H-terminated Si0.5Ge0.5(100)-(2×1) (one H per dimer atom), reaction Ge-H* + HfCl4 → Ge-HfCl3* + HCl, 1.22 nm² supercell, gas pressure 10 Pa by transition-state theory on HSE06-D3(BJ)//r2SCAN+rVV10 (remark: r2SCAN+rVV10 missed its lab check on sticking probabilities; one random arrangement of the alloy; with estimated vibrations) => log10(net TOF / s⁻¹) at 150 °C, without competing reactions -8.1, log10(net TOF / s⁻¹) at 250 °C, without competing reactions -6.4, log10(net TOF / s⁻¹) at 350 °C, without competing reactions -5.3, log10(net TOF / s⁻¹) at 450 °C, without competing reactions -4.4
one H2 molecule on free-standing monolayer 1H-WSe2 with two Se vacancies, one in each face and as close as they can be, TS geometry for crossing the membrane by HSE06-D3(BJ) on r2SCAN+rVV10 geometries (remark: the gas bonds to the opening on its way, and may stay there; the molecule splits and forms again on the way; the molecule can also react with the sheet) => computed Γ-point band gap (79-atom sheet supercell) 1.17 eV
amorphous Si3N4 with 4.3 NH2 and 4.3 NH per nm², tetraisopropoxohafnium adsorbed, 2.33 nm² cell, gas at 10 Pa by transition-state theory on optB88-vdW//r2SCAN+rVV10 (remark: not checked against measurements; one patch of a glass that a learned potential made; the slab has a lower form) => log10 of the equilibrium fractional coverage by the intact molecule at 250 °C, ignoring reactions -0.1
gaseous Te(NMe2), name: (dimethylamido)tellurium by r2SCAN-D4//ωB97X-D3(BJ) (remark: not checked against measurements) => vertical ionization energy 7.40 eV, adiabatic ionisation energy 7.45 eV, electron affinity at the fixed neutral geometry 1.04 eV, adiabatic electron affinity 1.52 eV, anion vertical electron detachment energy (VEDE) 1.68 eV
HCHO on Ru(10-11) by rev-vdW-DF2 => minimum adsorbate–surface C–Ru distance 2.14 Å, minimum adsorbate–surface H–Ru distance 1.91 Å, minimum adsorbate–surface O–Ru distance 2.09 Å, max. C-H bond length (adsorbate) 1.19 Å, adsorbate C–O bond length 1.41 Å
gas-phase dissociative ionization e⁻ + SnPhCl3 → SnPhCl2 + Cl⁺ + 2 e⁻ by r2SCAN-D4//ωB97X-D3(BJ) (remark: not checked against measurements) => thermodynamic threshold (T = 0 K) 16.69 eV
interstitial H in amorphous In-Ga-Zn-O with an In:Ga:Zn atomic ratio of 3:2:1, 174-atom supercell, sample 5 by HSE06 (relaxed in HSE06) + transition-state theory with r2SCAN prefactors (remark: a learned potential made the glass; the activation energy is too high, to judge by measurements) => log10 diffusion coefficient (cm²/s) of the defect with charge +1 at T = 100 °C -14.8, log10 diffusion coefficient (cm²/s) of the defect with charge +1 at T = 200 °C -12.1, log10 diffusion coefficient (cm²/s) of the defect with charge +1 at T = 300 °C -10.3, log10 diffusion coefficient (cm²/s) of the defect with charge +1 at T = 400 °C -9.2
amorphous indium zinc oxide with an atomic In:Zn ratio of 1:5, O atom (bonded to 4 Zn; 3.41 Å from the defect) at interstitial H (charge -1; as H on metal; nearest metals Zn at 1.6 Å, Zn at 1.9 Å, Zn at 2.4 Å, Zn at 2.4 Å and Zn at 2.9 Å) by LAK on r2SCAN geometries (remark: such values missed their lab check; a learned potential made the glass; usually not the lowest form at this charge) => ¹⁷O quadrupolar coupling constant C_Q 2.22 MHz